[PBE] nickel monoaluminide (R-3m): theoretical density = 5.642 g/cc, average distance from each atom to its closest neighbor = 2.509 Å, cell length a = 2.731 Å, unit cell dimension c = 11.71 Å, min. NN distance for Ni = 2.509 Å [experimental value: NiAl (B2, Pm-3m): density = 5.9 g/cm³ (approximate)]
[PBE+D3(BJ)] magnesia (P4/nmm): theoretical density = 2.239 g/cc, average distance from each atom to its closest neighbor = 1.989 Å, cell length a = 3.977 Å, unit cell dimension c = 3.779 Å, mean bond length between the Mg site and its 4 nearest neighbours = 1.989 Å [experimental value: MgO (magnesia, Fm-3m): density = 3.58 g/cm³]
[PBE] Sr3ZnNb2O9 (P-3m1): theoretical density = 5.487 g/cc, average distance from each atom to its closest neighbor = 2.148 Å, cell length a = 5.719 Å, unit cell dimension c = 7.031 Å, mean bond length between the Zn site and its 6 nearest neighbours = 2.084 Å [experimental value: density = 5.667 g/cm³ (1:2 ordered hexagonal perovskite, theoretical density from lattice parameters), a = 5.658, c = 6.929 Å (hexagonal perovskite, ceramic, 298 K)]
[r2SCAN] ordered Hf0.25Zr0.75S2 (R-3m): theoretical density = 5.022 g/cc, average distance from each atom to its closest neighbor = 2.558 Å, cell length a = 4.703 Å, unit cell dimension c = 36.69 Å, mean bond length between the S site and its 4 nearest neighbours = 2.710 Å